Formula	Symmetry	Case	Theory	Remark	Result
w-AlN:Gd with Gd at 16.7% of cation sites	-	stress-free, one quasi-random Al40Gd8N48 cell	GGA-PBEsol	-	longitudinal sound speed along c at open circuit 8.20 km/s
bond scission of adsorbed CH₃C(O)CHC(O)O that gives CH₃C(O)CHCO* and O* on copper (111)	-	-	r2SCAN+rVV10//rev-vdW-DF2	not checked against measurements	reaction energy (each species adsorbed separately) 0.89 eV
bare C54-TiSi2(001)	-	surface Ti atom (bonded to H and 8 Si, and to Si of the adsorbate; 0.1 Å below the adsorbate-free surface's top heavy atom; one of 2 alike) beside reacted Si2H6 (split into 2 × SiH3 (on Si and Ti)), coverage 0.64 per nm²	RPBE ΔSCF on r2SCAN+rVV10 geometries	its lab check passed, but had no case like this; the thin slab distorts; the surface is metastable, as it has a lower form; other products may be lower	core-level Ti 2p3/2 binding-energy shift (relative to the substrate's own line) 0.27 eV
LuCuSb₂	P4/nmm	r2SCAN structure	GGA-PBEsol	-	ballistic conductance per area (across the (001) plane) 0.235 ×10¹⁵ S/m²; ballistic conductance per area (across the (100) plane) 0.508 ×10¹⁵ S/m²; ballistic conductance per area (across the (110) plane) 0.450 ×10¹⁵ S/m²; ballistic conductance per area (across the (101) plane) 0.479 ×10¹⁵ S/m²; ballistic conductance per area (across the (111) plane) 0.438 ×10¹⁵ S/m²
the gas-phase dissociative electron attachment e⁻ + OsO2Cl2 → OsOCl2 + O⁻	-	-	PBE0-D3(BJ)//ωB97X-D3(BJ)	not checked against measurements	thermochemical threshold energy at 0 K 3.29 eV
Si(100)-(2×1) with Cl-Si-Si-Cl surface dimers (one Cl per dimer atom)	-	reaction MoO2Cl2 → MoO2Cl2(Cl)* (in which the surface's Si-Cl bond parts, with what it took from the surface in brackets), 1.18 nm² cell, gas at 10 Pa	transition-state theory on HSE06-D3(BJ)//r2SCAN+rVV10	r2SCAN+rVV10 missed its lab check on sticking probabilities; the product can fall back, so it assumes a further step that takes 1 s	log10 of the net rate per site in s⁻¹, ignoring competing reactions (150 °C) -8.4; log10 of the net rate per site in s⁻¹, ignoring competing reactions (250 °C) -9.5; log10 of the net rate per site in s⁻¹, ignoring competing reactions (350 °C) -10.2; log10 of the net rate per site in s⁻¹, ignoring competing reactions (450 °C) -10.7
SrCu2Ga	R-3m	-	HSE06	not checked against measurements	Fermi surface area summed over both spins 25.4 Å⁻²; mean Fermi velocity 9.59 ×10⁵ m/s; density of states at the Fermi level 0.440 states/(eV atom)
gaseous CH2	-	name: methylene	binary-encounter-Bethe (BEB) theory on Hartree-Fock orbitals with an ωB97M-V threshold	not checked against measurements	electron-impact ionization rate coefficient (Maxwellian electrons, kT = 2 eV) 6.3e-17 m³/s; electron-impact ionization rate coefficient (Maxwellian electrons, kT = 3 eV) 5.3e-16 m³/s; electron-impact ionization rate coefficient (Maxwellian electrons, kT = 5 eV) 3.5e-15 m³/s; electron-impact ionization rate coefficient (Maxwellian electrons, kT = 10 eV) 1.9e-14 m³/s
In₂O₃ in the amorphous state	-	O atom (neighbours In at 2.13 Å (which has 5 O), In at 2.15 Å (6 O), In at 2.51 Å (6 O), In at 2.54 Å (6 O); 1.97 Å from the defect) at an O vacancy (charge +2; the missing O was bonded to 4 In; nearest metals In at 2.0 Å, In at 2.4 Å, In at 2.5 Å, In at 2.7 Å and In at 3.2 Å)	LAK with a full core hole on r2SCAN geometries	such values missed their lab check; a learned potential made the glass; includes a lasting rearrangement of the glass	shift of the onset of the O K-edge absorption (relative to the same atom without the defect) -0.04 eV; shift of the centroid of the O K-edge absorption (relative to the same atom without the defect) -0.54 eV
the gas-phase dissociative ionization e⁻ + VO(OH) → V(OH) + O⁺ + 2 e⁻	-	-	r2SCAN-D4//ωB97X-D3(BJ)	not checked against measurements	thermochemical threshold energy at 0 K 20.11 eV
4H-SiC	P63mc	B on C's site next to O on C's site, 4H polytype, charge 0, spin 1/2, on the hexagonal site of C and the quasi-cubic site of C, about Cs symmetry	r2SCAN on HSE06 geometries	-	net spin on all the B atoms 0.00 electrons; net spin on all the C atoms 0.19 electrons; net spin on all the O atoms 0.11 electrons; net spin on all the Si atoms 0.70 electrons
the reaction PF2* → PF* + F* on Al/Co-terminated CoAl(110)	-	-	harmonic transition-state theory on RPBE//rev-vdW-DF2	-	log10 of the forward rate constant in s⁻¹ (200 °C) 9.4; log10 of the forward rate constant in s⁻¹ (300 °C) 9.9; log10 of the forward rate constant in s⁻¹ (400 °C) 10.4; log10 of the backward rate constant in s⁻¹ (300 °C, per site at unit coverages) 10.6
scission of surface-bound CHCCHC into surface-bound CHCCH and a carbon adatom on Ir(111)	-	-	optB88-vdW//rev-vdW-DF2	not checked against measurements	reaction energy (each species adsorbed separately) 0.16 eV
dissociative electron attachment to gas-phase CoI yielding I⁻ and Co	-	-	B2GP-PLYP-D3(BJ)//ωB97X-D3(BJ)	not checked against measurements	thermochemical threshold energy at 0 K -0.08 eV
WOF₄/W(110)	-	-	RPBE//rev-vdW-DF2	the same calculation in rev-vdW-DF2 missed its lab check	adsorption energy (negative if bound) -1.44 eV; formation energy (against W(s), HF(g), H2O(g) and H2(g)) -3.52 eV
ordered In₀.₁₂₅Al₀.₈₇₅N	Cm	point defect Gd_In, an ordered alloy	r2SCAN with HSE06 band edges + a polaron self-interaction correction	the host's gap may be too narrow; 4f levels left out	transition level above valence band (+1/0) 0.67 eV; transition level below conduction band (+1/0) 3.86 eV
hydroxylated α-Al2O3(0001), with 15.3 bridging OH per nm²	-	ordered monolayer of the silanetriol C11H26O4Si (O-H* + R-Si(OH)3 → O-Si(OH)2R* + H2O, R = 11-hydroxyundecyl), 5.11 molecules per nm², 1 per cell	r2SCAN+rVV10 on rev-vdW-DF2 geometries	this kind of calculation missed its lab check; such changes were mostly too negative; the silanes aren't cross-linked	change in work function on coating (the step in the vacuum level, with no band bending) 1.78 eV
one Fe atom on free-standing graphene with a six-atom hole (one ring) whose 6 rim atoms are replaced by O	-	-	r2SCAN+rVV10	not checked against measurements; the atom falls into the opening, which then holds it; a hop in from further out wasn't calculated; leaving the opening costs more	barrier to pass through the sheet from where it lands 0.00 eV
Mo(NH₂)(HI)I* dissociation to Mo(NH₂)I* + HI* on β-Mo₂N(001) (Mo/N termination)	-	-	harmonic transition-state theory on r2SCAN+rVV10//rev-vdW-DF2	the same calculation in rev-vdW-DF2 missed its lab check on barriers	log10 of the forward rate constant in s⁻¹ (200 °C) 9.1; log10 of the forward rate constant in s⁻¹ (300 °C) 9.7; log10 of the forward rate constant in s⁻¹ (400 °C) 10.2
gas-phase abstraction Pt(MeCp)(CH3)3 + NH2 → Pt(cyclo[C(CH2)CHCHCHCH])(CH3)3 + NH3	-	-	ωB97M-V//ωB97X-D3(BJ)	-	Eckart tunneling factor at the highest transition state (100 °C) 8.2; Eckart tunneling factor at the highest transition state (200 °C) 3.6; Eckart tunneling factor at the highest transition state (300 °C) 2.4; Eckart tunneling factor at the highest transition state (400 °C) 1.9
orthorhombic Pbca (antipolar) Hf₀.₅Zr₀.₅O₂ doped with Ca at a 3.12% cation-site fraction and O-deficient through 1.56% compensating and 1.56% uncompensated O-site vacancies	-	stress-free, one quasi-random Zr16Hf15CaO62 cell	HSE06 on r2SCAN+rVV10 geometries	not checked against measurements	theoretical band gap (counting any defect levels) 2.3 eV
[WO₂(C₂H₄NO₂)(OH)(H₂O)] species in an aqueous medium	-	distorted octahedral, singlet, ligand bound by 1 amine N and 1 carboxyl O; ligand, in any protonation state: glycinate	ωB97M-V/SMD//B3LYP-D4 with no outer waters	-	HOMO energy -10.525 eV; LUMO energy (may be a diffuse state) 0.574 eV; continuum solvation energy -190.1 kJ/mol; dipole moment 15.75 D
TaN	P6̄m2	freestanding 1.27-nm-thick (101̄0)-oriented thin film, 10 atomic layers, unlike faces with the top one Ta-terminated, 300 K, current along [0001]	r²SCAN	not checked against measurements; a slightly lower magnetic state may exist	ballistic conductance per width 5.85 G₀/nm; ballistic conductance per cross-sectional area 0.356 ×10¹⁵ S/m²; ratio to the bulk's ballistic conductance per area 15.1; ratio to the bulk's conductivity (at the same constant relaxation time) 13.9
OH-terminated amorphous SiO₂ (4.1 OH nm⁻²)	-	reaction O-H* + CoCp2 → O-Co(C5H5)* + CpH (CoCp2 = bis(cyclopentadienyl)cobalt), 1.45 nm² cell, gas at 10 Pa	transition-state theory on rev-vdW-DF2//r2SCAN+rVV10	this method missed its lab check on sticking probabilities; a spin crossing wasn't calculated; its electronic state is in doubt; one patch of a glass that a learned potential made; other bonds change too; the slab has a lower form	log10 of the net rate per site in s⁻¹, ignoring competing reactions (150 °C) -7.2; log10 of the net rate per site in s⁻¹, ignoring competing reactions (250 °C) -4.9; log10 of the net rate per site in s⁻¹, ignoring competing reactions (350 °C) -3.3; log10 of the net rate per site in s⁻¹, ignoring competing reactions (450 °C) -2.2